Computed values

crystal & symmetry & system & theory & remark & result \\
\hline
hydroxylated monoclinic HfO2(-111) surface (2.3 terminal OH/nm², 2.3 bridging OH/nm²) & - & C atom (in C5H5Hf; bonded to H, 2 C and Hf; one of 5 alike) of the adsorbed product of the step O-H* + (O)2Hf(C5H5)(NMe2)* → (O)3Hf(C5H5)* + HNMe2 (earlier: HfCp(NMe2)3 binds at O-H and loses NMe2 as HNMe2, then the grafted group loses NMe2 as HNMe2 to another O-H), areal coverage of 0.76 per square nanometer & r²SCAN+rVV10 & the product may have lower forms & d_C-H 1.08 Å; minimum C–C bond length 1.41 Å; maximum C–C bond length 1.42 Å; d_C-Hf 2.56 Å; z − z(top heavy atom of the adsorbate-free surface) 2.4 Å \\
amorphous InGaZnO4 with a low mass density of 5.53 g cm⁻³ & - & O atom (bonded to 1 In, 1 Ga and 1 Zn; 2.82 Å from the defect) at an O vacancy (charge 0; the missing O was bonded to 2 In and 1 Zn; nearest metals In at 1.6 Å, In at 1.9 Å, Zn at 3.4 Å, Zn at 3.4 Å and Zn at 3.5 Å) & LAK on r²SCAN geometries & such values missed their lab check; a learned potential made the glass & ¹⁷O quadrupolar coupling constant C_Q 4.84 MHz \\
gallium zinc oxide (amorphous, 2 Ga per 1 Zn) & - & Ga atom (bonded to 5 O; 3.96 Å from the defect) at an O vacancy (charge +2; the missing O was bonded to 3 Ga; nearest metals Ga at 2.0 Å, Ga at 2.2 Å, Ga at 2.4 Å, Zn at 3.1 Å and Ga at 3.1 Å) & r2SCAN meta-GGA & not checked against measurements; a learned potential made the glass; without the cell's charged background, about 0.2 eV higher per unit of positive charge; with the core hole its sign may differ & Ga 1s BE shift (initial state only) vs. mean Ga BE of the defect-free film 0.46 eV; initial-state gallium 1s core-electron binding energy minus that of the same atom without the defect 0.51 eV \\
gas-phase dissociative electron attachment e⁻ + TiF(NMe2) → Ti(NMe2) + F⁻ & - & - & r²SCAN-D4//ωB97X-D3(BJ) & not checked against measurements; a ground state's spin is unsure & thermodynamic threshold energy at 0 K 3.29 eV \\
gas-phase dissociation NiMe⁻ → Ni + CH3⁻ & - & - & ωB97M-V//ωB97X-D3(BJ) & not checked against measurements; the double hybrid and the other functionals disagree; a ground state's spin is unsure & D(0 K) 2.94 eV \\
gas-phase reaction Al(CH3)Br2 → AlBr + CH3Br & - & - & RPBE//PBE0-D3(BJ) & the same calculation in ωB97M-V missed its lab check on main-group barriers & activation enthalpy at 298 K (one step) 363.0 kJ/mol \\
Co + Pb system (two neutral atoms in free space) & - & lowest electronic state found, relative to the separated-atom limit & scalar-relativistic ωB97M-V & not checked against measurements; lacks spin-orbit coupling, which matters here & energy relative to the separated atoms at R = 1.6 Å 13.69 eV; energy relative to the separated atoms at R = 1.8 Å 4.539 eV; energy relative to the separated atoms at R = 2 Å 0.729 eV; energy relative to the separated atoms at R = 2.2 Å -0.734 eV \\
the reaction Rh(cod)(Cp)* → Rh(cyclo[CH2CH2CHCHCH2CHCHCH])(Cp)* + H* on Rh(111) precovered with 5.1 O per nm² & - & 1.57 nm² cell, cod: 1,5-cyclooctadiene & rev-vdW-DF2 & - & C-H bond length in the transition state (breaking bond) 1.60 Å; ν‡ (magnitude of the imaginary frequency, fixed slab) 796 cm^-1; net atomic Bader charges summed over the adsorbate in the transition state 0.45 e; E_ZPE(TS) − E_ZPE(IS) -0.11 eV \\
gas-phase reaction ZnMeF → ZnF + Me & - & - & ωB97M-V//PBE0-D3(BJ) & this method missed its lab check & enthalpy of bond dissociation at 298 K 322.0 kJ/mol; G(products) − G(reactants) at 298 K and 1 bar 277 kJ/mol; G(products) − G(reactants) at 500 K and 1 bar 247 kJ/mol; G(products) − G(reactants) at 700 K and 1 bar 216 kJ/mol \\
the reaction SiCl3F* → SiCl2F* + Cl* on Ni-terminated δ-Ni2Si(100) (axes b < a < c) & - & - & rev-vdW-DF2 & - & Si-Cl bond length in the transition state (breaking bond) 2.12 Å; ν‡ (magnitude of the imaginary frequency, fixed slab) 87 cm^-1; net atomic Bader charges summed over the adsorbate in the transition state -0.18 e; E_ZPE(TS) − E_ZPE(IS) -0.02 eV \\
Ge & Fd-3m & B substituting for Ge at the (111) coherent twin boundary, defect charge 0, associated charge carrier included, high-doping limit & r²SCAN (VASP) & - & relaxation volume far from the fault -22.3 Å3 \\
gaseous TaBr4 & - & name: tantalum tetrabromide & binary-encounter-Bethe (BEB) theory on Hartree-Fock orbitals with an ωB97M-V threshold & not checked against measurements; Hartree-Fock's electronic state may differ from DFT's & total electron ionization cross section at 8 eV 0.0755 Å²; total electron ionization cross section at 10 eV 0.330 Å²; total electron ionization cross section at 12 eV 0.687 Å²; total electron ionization cross section at 15 eV 3.34 Å²; total electron ionization cross section at 20 eV 8.53 Å²; total electron ionization cross section at 30 eV 14.5 Å² \\
interstitial F in amorphous In-Ga-Zn oxide (In:Ga:Zn = 2:2:1) & - & at a site where it rests at charge -1 as a fluoride ion, with F bonded to In at 2.19 Å, In at 2.25 Å, In at 2.56 Å, Fermi level at the conduction band minimum, against ½F2 & HSE06 (relaxed in HSE06) & a learned potential made the glass; not checked against measurements; one site in one model; includes a lasting rearrangement of the glass & E_form, charge state -1 -3.44 eV \\
gaseous W(CO)5(PH3) & - & name: pentacarbonyl(phosphine)tungsten & ωB97M-V//ωB97X-D3(BJ) & not checked against measurements; the ion is at best metastable & AEA 0.38 eV; vertical detachment energy (VDE) of the anion 0.49 eV \\
AsH3 adsorbed on Si(100)-(2×1), with one Cl on each dimer atom & - & coverage 0.85 per nm², intact & r²SCAN+rVV10 & not checked against measurements & adsorption energy (negative if bound) -0.15 eV \\
beta-Ga2O3 & C2/m & substitutional chromium impurity at the gallium site, Ga site type: 6 × O at mean 2.00 Å, spin polarization 1 μB at q = +2 and 2 μB at q = +1, metastable minimum used for q = +2 & HSE06 hybrid DFT & may be a broken-symmetry spin state; the carrier changes its orbital on the way; from an extrapolated curve; such barriers missed their lab check, and real ones can be far lower & electron capture barrier E_b (classical, CCD, initial charge state q = +2) 1.11 eV \\
gas-phase dissociation InMe2(CH2SiMe3)⁺ → InMe(CH2SiMe3)⁺ + CH3 & - & - & ωB97M-V//ωB97X-D3(BJ) & not checked against measurements & D(0 K) 0.64 eV \\
gaseous Ti(NH2)(NMe2) & - & name: amido(dimethylamido)titanium & r²SCAN-D4//ωB97X-D3(BJ) & the singlet is spin-contaminated, so the true gap is probably about twice this; a structure keeps a stray imaginary mode & electronic energy difference (singlet minus triplet) 0.35 eV \\
gaseous trimethylaluminium (AlMe3) & - & Al atom (bonded to 3 C), one molecule in free space & PBEsol ΔSCF on r²SCAN+rVV10 geometries & its lab check passed, but lacked some of these elements & Al 2p3/2 CLS relative to Al coordinated to 3 Cl in an isolated AlCl3 molecule -3.09 eV \\
bare W(110) & - & reaction C5HF6O2* + H2O → Hhfac + OH* at a full inhibitor layer of hexafluoroacetylacetone (enol) (bound by Hhfac → C5HO2F6* + ½ H2; 2.0 per nm²), 1.48 nm² cell & r²SCAN+rVV10 & - & transition-state Bader charge of the reacting F atom -0.68 e; transition-state Bader charge of the reacting H atom 0.66 e \\
wurtzite GaN with Gd on 33.3% of the cation sites & - & (0001) film at +2% biaxial strain, one quasi-random Ga32Gd16N48 cell, single domain & r2SCAN meta-GGA & not checked against measurements & stiffness matrix element C11 211 GPa; stiffness matrix element C12 107 GPa; stiffness matrix element C13 103 GPa; stiffness matrix element C33 208 GPa; stiffness matrix element C44 67 GPa \\
Sr + Xe system (two neutral atoms in free space) & - & lab energies for Xe on stationary Sr, classical scattering off the repulsive wall of the lowest electronic state found & scalar-relativistic r²SCAN & not checked against measurements & −(1/N)(dE/dx)_n at E = 250 eV 744 eV Å²; −(1/N)(dE/dx)_n at E = 750 eV 1310 eV Å²; −(1/N)(dE/dx)_n at E = 2498 eV 2290 eV Å²; −(1/N)(dE/dx)_n at E = 7495 eV 3620 eV Å² \\
Mo(110), with half a layer of O in threefold hollows (2×1) & - & reaction BuSH → SBu* + H* (by S-H scission, on the surface's metal atoms; BuSH = butanethiol), 1.12 nm² cell, gas at 10 Pa & transition-state theory on r²SCAN+rVV10 & this method missed its lab check on sticking probabilities; assumes that the H is carried off; with estimated vibrations & log10 of the net rate per site in s⁻¹ at 150 °C, for this reaction in the absence of competing ones 4.4; log10 of the net rate per site in s⁻¹ at 250 °C, for this reaction in the absence of competing ones 4.4; log10 of the net rate per site in s⁻¹ at 350 °C, for this reaction in the absence of competing ones 4.3; log10 of the net rate per site in s⁻¹ at 450 °C, for this reaction in the absence of competing ones 4.3 \\
product complex (PC) for the ligand exchange MoO2Cl2(g) + Si2H6(g) → MoH(O)2Cl(g) + SiH3SiH2Cl(g) & - & calculated as a singlet & PBE0-D3(BJ)//ωB97X-D3(BJ) & not checked against measurements & enthalpy relative to the separated reactants at 298 K 26.9 kJ/mol \\
hexagonal La2O3 & - & oxygen self-interstitial, charge -2, atom: O with 6 La at 2.58 to 2.60 Å and 8 O at 2.65 to 3.07 Å, part of the defect & HSE06 ΔSCF on r²SCAN geometries & such values missed their lab check & O 1s XPS chemical shift vs. the mean of all oxygen sites in the defect-free crystal -1.30 eV \\
otherwise clean Si(001)-2×1, with one As atom in the nearest like top site that isn't bonded to the site & - & reaction H* + H* → H2(g) (recombinative desorption) at neighbouring atoms of two dimers in one row (Si-H and Si-H), 2.36 nm² cell & HSE06-D3(BJ)//r²SCAN+rVV10 & r2SCAN+rVV10 missed its lab check on barriers; a bare dimer is flat rather than buckled in some state & energy barrier 2.25 eV; energy barrier of the reverse surface reaction, from adsorbed products 0.15 eV \\
grain boundary diffusion of Ga along the Σ7 (321)[-111] symmetric tilt boundary in fcc Al & - & - & RPBE & the same calculation in r2SCAN missed its lab check & energy of substitutional Ga above the most favourable Ga configuration there 0.00 eV; relative stability of the Ga_Al–V_Al pair (energy above the most stable Ga state there) 0.31 eV; relative energy of the Ga interstitial or interstitialcy, referenced to the most stable Ga state there 0.27 eV \\
clean Pt(111) surface & - & etch step SF6(g) → 3 F (each on 1 Pt) + SF3 (near the surface, with no covalent bond to it), where the SF3 is held as a cation (SF6 breaking its S-F bond), 1.07 nm² surface cell & RPBE//r²SCAN+rVV10 & not checked against measurements; its electronic state is in doubt & reactant adsorption energy before reaction (negative means binding) 0.20 eV; energy of reaction, separated reactants to product 0.43 eV \\
an extra Mo atom in amorphous Nb2O5 & - & charge +2, mean over cells' lowest sites & r2SCAN meta-GGA & a learned potential made the glass & Bader charge of Mo 1.94 e; total spin moment of the cell 1 μ_B \\
a free-standing (0001) film of 4 cation layers cut from wurtzite (P63mc) ZnO & - & 2×2 cell, with 2 × (F⁻ added on the positive face and H⁺ added on the negative face) per 36 Å² cell & LDA on r²SCAN+rVV10 geometries & not checked against measurements; sensitive to the arrangement of H & vacuum level on the side the polarization points toward minus that on the opposite side 2.00 eV \\
P2 surface species on an WSi2(112) slab (tetragonal, Si-terminated) & - & - & optB88-vdW//rev-vdW-DF2 & the same calculation in rev-vdW-DF2 missed its lab check; the surface itself rearranges & E_f (vs. PH3(g), H2(g)) -1.88 eV \\
thermal ALD of RuAl on Al-terminated RuAl(100) using RuF5 and then AlH(CH3)2 & - & doses: 10 Pa for 2 s then 100 Pa for 10 s, with 5 s purges & a mean-field microkinetic model on RPBE//rev-vdW-DF2 (worse than guessing on published processes) & this model missed its lab check; saturation is unsure, as dense layers rebuild the surface; growth, off the film's composition; the amount may depend on the film's assumed reach; the co-reactant alone keeps depositing its own metal & net Al growth per cycle at 300 °C 12 atoms/nm²; net Ru growth per cycle at 300 °C 3.6 atoms/nm² \\